Computed values

With r2SCAN+rVV10, we obtain for the etch step (*O)3Si(CH3) + HCl(g) → (*O)2SiCl(CH3) + *OH (HCl breaking the Si-O back bond) on hydroxylated (101) face of α-cristobalite (SiO2) bearing 4.9 Q³ silanols per nm² (cell area 1.63 nm²) a change in the cell's outward dipole (with the products adsorbed, from the surface before the step) of -0.31 e Å.

With r2SCAN+rVV10, we obtain for the reaction SiH3CH3(g) → SiH3* + CH3* (dissociative adsorption; SiH3 goes to the Si rest atom and CH3 to the Si adatom) at an adatom and the nearest rest atom (bare Si and bare Si) on clean Si(111)-2×2 with adatoms (cell area 1.54 nm²) a change in the cell's outward dipole (at the transition state, from the surface before the step) of 0.33 e Å, a Hirshfeld charge of the reacting C atom (at the transition state) of -0.19 e and a change in the cell's outward dipole (with the products adsorbed, from the surface before the step) of 0.27 e Å.

With r2SCAN+rVV10, we obtain for the etch step (*Ge)(*GeH)2GeCl + HCl(g) → (*Ge)(*GeH)GeCl2 + *GeH2 (HCl breaking the Ge-Ge chain bond) on Ge(110), with one H on each top Ge atom (1.36 nm² cell) a change in the cell's outward dipole (after the step, with any gaseous product gone, from the surface before the step) of -0.15 e Å.

With r2SCAN+rVV10, we obtain for the etch step (*N)2(*NH)Si(OH) + HF(g) + NH3(g) → (*N)2SiF(OH)···*NH2 + NH3(g) (HF adding across the Si-N back bond (to *NH), with NH3 as the proton's relay) on β-Si3N4(0001) surface with 6.0 OH groups and 6.0 NH groups per nm² (cell area 1.50 nm²) (remark: the surface is metastable, as it has a lower form) a change in the cell's outward dipole (after the step, with any gaseous product gone, from the surface before the step) of 0.35 e Å.

With r2SCAN+rVV10, we obtain for the etch step (*Si)SiH3 + *Ge-H → *Si + *Ge + SiH4(g) (SiH4 leaving, with a neighbour's H; once the site has reacted with 2 H2) on (2×1) Si0.5Ge0.5(100) with one hydrogen atom chemisorbed on each atom of the surface dimers (Si site with initial bond lengths Si–H 1.48, 1.48, 1.49 Å and Si–Si 2.35 Å, 2.35 Å bond cleaved, 1.22 nm² cell) (remark: one random arrangement of the alloy) a change in the cell's outward dipole (at the transition state, from the surface before the step) of 0.09 e Å, a Hirshfeld charge of the reacting Ge atom (at the transition state) of 0.13 e and a Hirshfeld charge of the reacting H atom (at the transition state) of -0.08 e.